Calculated properties

otherwise adsorbate-free GaAs(110) surface, reaction Ga(CH3)2* → GaCH3* + CH3* (decomposition of an adsorbed fragment; the group's CH3 moves to a surface Ga atom that is bonded to its site, and its Ga atom bonds to a surface As atom that is two bonds from its site) at two bonded surface atoms (Ga-CH3 and As-Ga(CH3)2), 1.35 nm² slab cell / r²SCAN+rVV10 / TS distance between the C and Ga atoms that become bonded: 2.18 Å / TS distance between the Ga and As atoms that become bonded: 2.58 Å / TS bond length of the Ga–C bond that is cleaved: 2.30 Å / lower limit of the transition-state imaginary frequency: 118 cm⁻¹